First-principles data

Within transition-state theory on r2SCAN+rVV10, MoO2Cl2 adsorbed on a full inhibitor layer of butyl(dimethylamino)dimethylsilane (bound by SiMe2(nBu)(NMe2) → SiC8H20N* + ½ H2; 2.0 per nm²), less one molecule per cell, on clean Mo(110) (lateral cell area 1.54 nm², under 10 Pa of gas) (remark: not checked against measurements; with estimated vibrations) is found to have a log10 of the equilibrium fractional coverage by the intact molecule, ignoring reactions (400 °C) of 0.0.
gaseous GaH3(NCMe) (name: (acetonitrile)trihydridogallium) was studied in ωB97M-V//ωB97X-D3(BJ) (remark: not checked against measurements), where its vertical ionization energy equals 9.75 eV, its adiabatic ionization energy equals 8.68 eV, its adiabatic electron affinity equals 0.18 eV and its anion vertical detachment energy equals 1.78 eV.
Within RPBE-D3//r2SCAN+rVV10, C2H2 adsorbed on amorphous SiO2 with 4.1 OH per nm² (coverage 0.69 per nm², intact) (remark: the same calculation in r2SCAN+rVV10 missed its lab check; one small patch, and a learned potential made the glass; the surface is metastable, as it has a lower form; at best metastable, as a reacted form is lower in r2SCAN+rVV10) is found to have an adsorption energy (negative if bound) of -0.46 eV.
HfO2 (polar orthorhombic Pca2₁) doped with Ca on 3.12% of the cation sublattice and charge-balanced by vacancies on 1.56% of O sites ((111) film, -1% biaxial strain, Hf31CaO63 SQS cell, homogeneous polarization switching via the tetragonal phase) was studied in HSE06 on r2SCAN+rVV10 geometries (remark: not checked against measurements), where its switching barrier equals 62.0 meV per formula unit.
Within r2SCAN+rVV10, the reaction Ge2H6(g) → GeH3* + GeH3* (dissociative adsorption) at two bonded surface atoms (bare Ge and bare Ge) on otherwise H-saturated Si(110) (slab model with a 1.25 nm² lateral cell) is found to have a Ge-Ge distance at the transition state (a bond that the reaction forms, shorter of two) of 2.69 Å, a Ge-Ge distance at the transition state (a bond that the reaction forms, longer of two) of 2.77 Å, a Ge-Ge distance at the transition state (a bond that the reaction breaks) of 2.64 Å and a lower bound on the transition state's imaginary frequency of 152 cm-1.
the reaction Si2Cl6* → SiCl2SiCl3* + Cl* on Si-terminated PtSi(011) (axes b < a < c) was studied in harmonic transition-state theory on optB88-vdW//rev-vdW-DF2 (remark: the same calculation in rev-vdW-DF2 missed its lab check on barriers), where its log10 of the forward rate constant in s⁻¹ (200 °C) equals 7.5, its log10 of the forward rate constant in s⁻¹ (300 °C) equals 8.3, its log10 of the forward rate constant in s⁻¹ (400 °C) equals 8.9, its log10 of the backward rate constant in s⁻¹ (300 °C, per site at unit coverages) equals -4.8 and its log10 of the reaction probability per collision from the gas (300 °C) equals -3.1.
Within B2GP-PLYP-D3(BJ)//ωB97X-D3(BJ), the gas-phase dissociative electron attachment e⁻ + CrCl3 → CrCl2 + Cl⁻ (remark: not checked against measurements) is found to have a thermochemical threshold energy at 0 K of -0.64 eV.
Within CCSD(T)//ωB97X-D3(BJ), the process HfH2Cl2(g) + e⁻ → HfH2Cl(g) + Cl⁺(g) + 2e⁻ (remark: not checked against measurements) is found to have a thermochemical threshold energy at 0 K of 18.41 eV.